Calculated properties

Task: estimate the BEEF-vdW result for Sb4AsTe7 in P-3m1, #164 (compare: mixture).
Answer: BEEF-vdW formation energy -0.047 eV/atom, BEEF-vdW ensemble standard deviation of the formation energy 0.041 eV/atom, uncertainty in the energy above the competing-phase mixture 17 meV per atom and fraction of the ensemble in which it is lower in energy than the mixture of competing phases 0.00 %

Q: What does DFT-r2SCAN give for ZnScGaO4(1 1 0) in Imma, #74 (remark: may be polar)?
A: The γ_surf is 1.70 J/m^2.

Q: What does r2SCAN+rVV10 give for K2CdO2 in Pbcn, #60?
A: The E_f is -1.33 eV/atom.

Q: What does DFT-r2SCAN give for Y2PdGe in P21/m, #11?
A: The minimum site-exchange energy of two unlike atoms is 0.68 eV.

Task: estimate the DFT-r2SCAN result for Ruddlesden-Popper Sr2NdMn2O7.
Answer: proportion of the equilibrium crystal habit covered by {001} faces 42.9 %

Task: estimate the DFT-HSE06 result for Ag4Ta7SbF48 in P1, #1.
Answer: calculated VBM–CBM gap 3.12 eV

Q: What does r2SCAN+U give for orthorhombic chromium molybdate?
A: The net magnetic moment μ is 0.00 μB per atom.

Task: estimate the DFT-r2SCAN result for Rb2CdSiSe4 in I-42m, #121.
Answer: r2SCAN electronic dielectric constant 4.56